Calculated properties

| Compound | Space group | System | Method | Remark | Result |
|---|---|---|---|---|---|
| oxygen vacancy with incorporated nitrogen near the interface between amorphous HfO2 and the amorphous SiO2 beneath it | - | 5.5 Å into the a-HfO2 from interface 1 | HISS | one site in one model; a lower structure may be missing; not checked against measurements | detachment energy of nitrogen as a free atom when the Fermi level lies at midgap of amorphous HfO2 3.15 eV |
| o-hafnium(IV) oxide | Pca21, #29 | yttrium-zirconium pair (YHf–ZrHf), net charge +1, spin quantum number 1, approx. C1 local symmetry | PBEsol on HSE06 geometries | the electron may be partly the host's own | N↑ − N↓ summed over all Hf atoms -0.06 electrons; N↑ − N↓ summed over all O atoms 2.05 electrons; N↑ − N↓ summed over all Y atoms 0.00 electrons; N↑ − N↓ summed over all Zr atoms 0.00 electrons |
| clean 4H-SiC(11-20) after uptake of 7.5 HCl/nm² | - | 1.07 nm² surface cell | r2SCAN+rVV10 | from a provisional projection | ICOHP_avg,before of retained C–Si back bonds for surface C that ends up bonded to 1 added H -8.61 eV; mean ICOHP per intact C–Si back bond in the modified surface, surface C carrying 1 added H -7.41 eV |
| gaseous ZrCl(OMe)3 | - | name: chlorotrimethoxozirconium | binary-encounter-Bethe (BEB) theory on Hartree-Fock orbitals with an ωB97M-V threshold | not checked against measurements | ⟨σ_ion v⟩ for Maxwellian electrons at kT_e = 2 eV 2.7e-16 m³/s; ⟨σ_ion v⟩ for Maxwellian electrons at kT_e = 3 eV 2.7e-15 m³/s; ⟨σ_ion v⟩ for Maxwellian electrons at kT_e = 5 eV 2e-14 m³/s |